Simulation summary

LiGa2 (#65), (100)-oriented surface
functional: DFT (r2SCAN)
E_surf: 0.51 J/m2

(S6)(As4O6) (#166), (02-21)-oriented surface
functional: r2SCAN+rVV10
E_surf: 0.19 J/m2